When HfAu$_{3}$ (Pmmn, No. 59) is calculated with DFT (r2SCAN), the electrons per atom (filled shells, Hf 5d) is 3.1, the band centre from the Fermi level (filled shells, Hf 5d) is -3.33 eV, the electrons per atom (filled shells, Au 5d) is 9.6 and the band centre from the Fermi level (filled shells, Au 5d) is -5.19 eV. We ran r2SCAN+U+rVV10 on Cu5PtCl12 (C2/m) and found that its formation energy is -0.70 eV per atom.